Simulation summary

Compound & Symmetry & Case & Method & Result \\
\hline
In$_{2}$GaAlO$_{6}$ & P$\bar{6}$m2 & neutral Al on the In site (Al$_{\mathrm{In}}$), 30-atom cell, chemical potentials of the pure elements & SevenNet-0 (machine-learned potential) & defect formation energy -2.9 eV \\
TiMg$_{2}$GeO$_{6}$ & R3 & $\mathrm{Ga_{Ti}}$, site fraction 1/4 & PBEsol & net spin moment of the cell 0.998 μB; largest spin moment on one atom 0.085 μB \\